DFT results

* PbNi2F6 in P-31m, trigonal: r²SCAN+U heat of formation -2.39 eV/atom
* InCr2S4 in Fd-3m: r2SCAN heat of formation -0.93 eV/atom
* Y2Rh2Cu in C2/c, monoclinic: r2SCAN heat of formation -0.65 eV/atom
* URh3B in Pm-3m, cubic: r2SCAN heat of formation -0.69 eV/atom